DFT results

Calculations on the reaction Al-O + HCl → Al-Cl + H-O of one molecule with one Al-O bond in Al$_{2}$SiO$_{5}$ (amorphous) (for a single typical 1.75 Å bond, target Al 4-fold coordinated by O, leaving O attached to 1 Si and 2 Al at 116° and 150° to the bond) with transition-state theory on r2SCAN+rVV10 (remark: not checked against measurements; a learned potential made the glass; the attacked bond doesn't fully break; a higher saddle may lie on the way; no tunnelling or back reaction) yield a base-10 logarithm of the ZPE-inclusive rate prefactor in s⁻¹ at 25 °C of 14.0, a base-10 logarithm of the ZPE-inclusive rate prefactor in s⁻¹ at 400 °C of 13.5 and a base-10 logarithm of the ZPE-inclusive rate prefactor in s⁻¹ at 900 °C of 13.3.

With LAK on r2SCAN geometries, we obtain for an In atom (bonded to 6 O; to 5 O without the defect; 3.78 Å from the defect) at an O vacancy (charge 0; the missing O was bonded to 3 In; nearest metals In at 1.5 Å, In at 1.9 Å, In at 2.7 Å, In at 2.8 Å and Zn at 2.9 Å) in amorphous ternary oxide containing indium and zinc in a mole ratio of 5 to 1 (remark: such values missed their lab check, which had only other elements; a learned potential made the glass) a quadrupole coupling constant C_Q of ¹¹⁵In of 108 MHz.

Calculations on Ga2O3 [R-3c] (corundum-type structure, in shear on (0001) along [-1100], other stresses relaxed) with r²SCAN (remark: past the first instability in r2SCAN) yield a minimum Ga–O distance at maximum stress among atoms that are neighbors in the unstrained crystal of 1.85 angstrom and a largest separation of initially neighbouring gallium and oxygen atoms at the highest stress reached of 2.49 angstrom.

With DD-PBE0 on HSE06 geometries, we obtain for the vacancy–Si complex (Vac$_{\mathrm{Y}}$–Si$_{\mathrm{Y}}$) in C-type yttria (charge -1, spin 1/2, on the Y site with 6 O at a mean 2.28 Å and the Y site with 6 O at a mean 2.28 Å, about C1 symmetry, nucleus: Si with 4 O at 1.65 to 1.69 Å, part of the defect, 3.04 Å from the atom with the most spin) (remark: this charge is never the stable one) a Voronoi atomic spin population ρ of -0.003 electrons.

With r2SCAN+rVV10, we obtain for an unsupported 8-cation-layer (011) slab cleaved from ferroelectric o-Hf$_{0.5}$Zr$_{0.5}$O$_{2}$ (Pca21) (spontaneous polarization along c, Hf/Zr/Hf/Zr plane sequence, top and bottom surfaces each with 3 HCl added per 37 Å²) (remark: not checked against measurements; includes the effect of the field from its faces' net charge; the bare film is only metastable; it may have no barrier to the lower form; only metastable) an average adsorption energy E$_{ads}$ per HCl molecule, referenced to the clean slab (negative if favourable) of -1.629 eV.

Calculations on a Zn atom (bonded to 4 O; 3.81 Å from the defect) at an O vacancy with one H 2.2 Å away (charge -1; as H on metal; the missing O was bonded to 2 Ga and 1 Zn; the metals nearest to the vacant site are Ga at 1.6 Å, Ga at 1.7 Å, Zn at 2.4 Å, Ga at 3.0 Å and Ga at 3.1 Å) in amorphous ternary oxide containing gallium and zinc in a mole ratio of 5 to 1 with r²SCAN (remark: such values missed their lab check; a learned potential made the glass; metals trap two of the electrons) yield a ⁶⁷Zn quadrupolar coupling constant C_Q of 32.8 MHz and a η (EFG) of 0.69.

Calculations on Ir on Be's site in wurtzite BeO [P63mc] with r²SCAN yield a minimum Ir–O interatomic distance in charge state +3 of 1.84 angstrom, an off-centre displacement of the Ir atom at charge +3 of 0.27 angstrom, a minimum Ir–O interatomic distance in charge state +2 of 1.90 angstrom, an off-centre displacement of the Ir atom at charge +2 of 0.30 angstrom, a minimum Ir–O interatomic distance in charge state +1 of 1.98 angstrom and an off-centre displacement of the Ir atom at charge +1 of 0.26 angstrom.

Calculations on dissociation of adsorbed BH$_{2}$OC(CH$_{3}$)(CHC(CH$_{3}$)(O)) into acac* and BH$_{2}$* on Rh(100) (acac: acetylacetonate) with RPBE//rev-vdW-DF2 (remark: not checked against measurements; a lower, chelated state may have been missed) yield a reaction energy with each species adsorbed separately of -0.49 eV.

With r²SCAN, we obtain for a Ga atom (bonded to 4 O; 3.20 Å from the defect) at an O vacancy with one H 2.6 Å away (charge -1; as H on metal; the missing O was bonded to 2 In and 2 Zn; the metals nearest to the vacant site are In at 1.6 Å, In at 2.0 Å, Zn at 2.2 Å, Zn at 2.3 Å and Ga at 3.4 Å) in reduced-density amorphous InGaZnO$_{4}$ (ρ = 5.24 g cm⁻³) (remark: such values missed their lab check; a learned potential made the glass; metals trap two of the electrons, and in HSE06 such forms are almost never as stable as charge +1) a ⁷¹Ga quadrupolar coupling constant C_Q of 25.6 MHz and a η (EFG) of 0.59.

With HISS, we obtain for a substitutional P impurity at the Si site (P$_{\mathrm{Si}}$) in Si$_{2}$N$_{2}$O (disilicon dinitride oxide) [Cmc2$_{1}$, #36] (net spin moment: 0 μB for charge -1, 1 μB for charge -2) (remark: it has rearranged away from the named sites; one charge is never the lowest (negative U); this method missed its lab check) a (1-/2-) double acceptor level above the valence band of 6.93 eV and a (1-/2-) double acceptor level below the conduction band of 0.50 eV.

Calculations on Ag on Ba's site in tetragonal BaTiO3 [P4mm] with HSE (remark: the perfect host is probably unstable at 0 K) yield a max. stable charge state q of 1 e and a lower end of the stable charge-state range of -1 e.

With HSE, we obtain for Ag on Ta's site in ferroelectric LiTaO3 [R3c] a minimum Ag–O interatomic distance in charge state +4 of 1.94 angstrom, an off-centre displacement of the Ag atom at charge +4 of 0.18 angstrom, a minimum Ag–O interatomic distance in charge state +3 of 1.95 angstrom, an off-centre displacement of the Ag atom at charge +3 of 0.11 angstrom, a minimum Ag–O interatomic distance in charge state 0 of 1.97 angstrom and an off-centre displacement of the Ag atom at charge 0 of 0.10 angstrom.

Calculations on an ordered monolayer of the phosphonic acid C12H27O3P (R-PO(OH)2 → RPO3* + H2, R = dodecyl) on bare Pt(111) surface with r2SCAN+rVV10 on rev-vdW-DF2 geometries (remark: this kind of calculation missed its lab check) yield a most stable coverage by energy per molecule (among 3.75, 4.28 and 5) of 4.28 molecules/nm².

With r2SCAN+rVV10, we obtain for a surface Mo atom (bonded to O, H and 10 Mo; 1.2 Å below the adsorbate-free surface's top heavy atom; one of 2 alike) beside reacted SiH2(NHtBu)2 (split into C8H21N2Si (on O) and H (on Mo)) on Mo(110) slab with a p(2×1) array of O adatoms in threefold-coordinated hollows (½ monolayer) (adsorbed at a surface density of 0.55 × 10¹⁴ per cm²) (remark: other products may be lower) a d(Mo–O) of 2.05 angstrom, a d(Mo–H) of 2.06 angstrom, a smallest bond length d(Mo–Mo) of 2.60 angstrom and a longest Mo–Mo bond length of 3.21 angstrom.

Calculations on the Hf monomer at an A step (square microfacet) on Pd(111) with transition-state theory on RPBE with PBEsol's prefactor (remark: the same calculation in r2SCAN+rVV10 missed its lab check on barriers; the adatom is metastable, as it's lower once it enters or rearranges the surface; the slab's magnetism may be an artefact; the prefactor is assumed, and may be tenfold off) yield a step-edge exchange rate per path for adatom descent at 25 °C of 1.7e+09 s⁻¹, a step-edge exchange rate per path for adatom descent at 100 °C of 7.3e+09 s⁻¹, a step-edge exchange rate per path for adatom descent at 250 °C of 3.8e+10 s⁻¹ and a step-edge exchange rate per path for adatom descent at 400 °C of 9.5e+10 s⁻¹.

Calculations on the Rh(Me-amd)(CO)$_{2}$ + Cl$_{2}$ → Rh(Me-amd)Cl$_{2}$(CO)$_{2}$ oxidative addition in the gas phase (Me-amd: N,N'-dimethylacetamidinate) with ωB97M-V//ωB97X-D3(BJ) (remark: this method missed its lab check on transition metals' reaction enthalpies; a species has a lower, rearranged form; the path may end in a higher isomer of the product) yield an enthalpy of reaction at 298 K of -213.0 kJ mol⁻¹, a reaction Gibbs free energy (T = 100 °C, p = 1 bar) of -153.4 kJ mol⁻¹, a reaction Gibbs free energy (T = 200 °C, p = 1 bar) of -137.3 kJ mol⁻¹, a reaction Gibbs free energy (T = 300 °C, p = 1 bar) of -121.4 kJ mol⁻¹ and a reaction Gibbs free energy (T = 400 °C, p = 1 bar) of -105.5 kJ mol⁻¹.

Calculations on MeOH adsorbed on GaN(10-10), with one F on each top Ga and one H on each top N (coverage 1.01 per nm², intact) with r2SCAN+rVV10 (remark: not checked against measurements) yield a ΔE$_{ads}$ (negative means binding) of -0.84 eV.

Calculations on an unsupported (101) film with a thickness of 1.12 nm, made of CuAl$_{2}$ (copper dialuminide) [I4/mcm, #140] (atomic layers: 18, termination: Al on Cu (both surfaces), as-cut outer layer spacing: 0.34 Å, adsorbate: N (ordered, top surface), coverage: 4.3 atoms/nm², temperature: 300 K, current direction: [010]) with r²SCAN (remark: not checked against measurements; partly reconstructed from the ideal cut) yield a ballistic conductance per unit width of 6.42 G₀/nm, a ballistic conductance per unit cross-sectional area of 0.443 ×10¹⁵ S/m², a per-area ballistic conductance ratio (G/A)/(G/A)_bulk of 0.477 and an electrical conductivity normalized to the bulk value for the same constant relaxation time of 0.239.

Calculations on the surface reaction Ru(acac)2(CO)$_{2}$* -> Ru(CH$_{3}$C(O)CHC(CH$_{2}$)O)(acac)(CO)$_{2}$* + H* on the (0001) surface of Ru precovered with 3.8 NH per nm² (1.59 nm² cell, acac: acetylacetonate) with harmonic transition-state theory on rev-vdW-DF2 (remark: this method missed its lab check on clean surfaces' barriers; any barrier to entering the layer is left out; may be too fast, as any rise to the separated fragments isn't counted) yield a log10(reaction probability per collision from the gas) at 300 °C, site blocking by the layer ignored of 0.0.

Calculations on the removal of one surface atom as IrO2(g) on initially clean Ir(100) after adsorption of 27.2 O atoms per nm² (1.18 nm² surface cell) with RPBE//r2SCAN+rVV10 (remark: not checked against measurements; a rebuilt layer, which a real surface needn't reach; an upper bound) yield a removal energy at the easiest site found, with any ligands taken from the surface of 2.96 eV.

With r2SCAN+rVV10, we obtain for the reaction Si-O + HCl → Si-Cl + H-O of one molecule with one Si-O bond in bond-switching model of amorphous SiO$_{2}$ at normal density (at the TS for cleavage of one typical Si–O bond (length 1.61 Å, Si–O–Si angle 146°, Si center bound to 4 O, departing O to 2 Si)) (remark: the glass is a bond-switching model; the attacked bond doesn't fully break) an imaginary frequency (rest of the glass fixed) of 99 1/cm, a distance between the attacked Si and the leaving O of 1.79 angstrom, a separation between the Si under attack and the incoming molecule's Cl of 2.47 angstrom, a Cl–H distance (Cl from the molecule, H the transferred atom) of 1.70 angstrom and an O···H distance (leaving atom to transferred atom) of 1.06 angstrom.

Calculations on a substitutional Ag impurity at the Si site (Ag$_{\mathrm{Si}}$) in 4H-silicon carbide (4H, Si(h) site, charge state -1, 2 unpaired electrons, free-carrier scattering neglected, defect concentration 1×10²⁰ cm⁻³) with r2SCAN + T-matrix and Boltzmann transport (remark: this method missed its lab check on dopants that give free carriers; leaves out scattering by the defect's spin or reorientation; rough, as its electronic state depends on the k-points; the force constants are rough; sensitive to a small gap between the defect's levels) yield an average phonon-defect relaxation rate 1/τ at 2 THz, mass mismatch only of 0.72 ns⁻¹, an average phonon-defect relaxation rate 1/τ at 3 THz, mass mismatch only of 5.3 ns⁻¹, an average phonon-defect relaxation rate 1/τ at 4 THz, mass mismatch only of 33 ns⁻¹, an average phonon-defect relaxation rate 1/τ at 6 THz, mass mismatch only of 370 ns⁻¹, an average phonon-defect relaxation rate 1/τ at 8 THz, mass mismatch only of 85 ns⁻¹ and an average phonon-defect relaxation rate 1/τ at 12 THz, mass mismatch only of 64 ns⁻¹.

Calculations on SiH$_{3}$CH$_{3}$* scission to SiH$_{2}$CH$_{3}$* + H* over Ni-terminated δ-phase Ni$_{2}$Si (100) (lattice axes b < a < c) carrying 2.9 preadsorbed CH$_{2}$CHCH$_{2}$ per nm² (surface cell area 1.05 nm²) with RPBE//rev-vdW-DF2 (remark: not checked against measurements; the layer rearranges into a higher form than its reference, and a lower one may exist) yield a reaction energy with each species adsorbed separately of 0.04 eV.

With HSE, we obtain for the O–Ga complex (O$_{\mathrm{i}}$–Ga$_{\mathrm{In}}$) in bixbyite indium(III) oxide [Ia-3, #206] (charge +1, spin 1/2, on the In site with 6 O at a mean 2.19 Å, about C1 symmetry, nucleus: O with 1 O at 1.32 Å and 2 In at 2.23 Å, 1.32 Å from the atom with the most spin) a smallest-magnitude principal value of the ¹⁷O hyperfine tensor of 29.8 MHz, a ¹⁷O principal hyperfine coupling constant (middle by magnitude) of 33.8 MHz, a principal component of A(¹⁷O) with the largest absolute value of -165 MHz and a core correction A$_{1c}$ to the ¹⁷O Fermi-contact hyperfine coupling of 52.9 MHz.